trigonal magnesium beryllium arsenide MgBe₂As₂ in P3̄m1
functional: DFT-r2SCAN
V/N: 15.9 Å³/atom

SrHfO3 in Pnma, (001) surface
functional: DFT-r2SCAN
ionization potential (IP): 6.01 eV

CaPt4Ga2 in P42/mnm, (310) surface
functional: DFT-PBEsol
E_surf: 1.60 J m⁻²

4H-silicon carbide in P6₃mc, Ni_Si
functional: r2SCAN, against HSE06's band edges
defect donor level below the conduction band edge: 2.30 eV
acceptor CTL w.r.t. VBM: 1.26 eV
depth of the deepest CTL from the closest band edge: 1.26 eV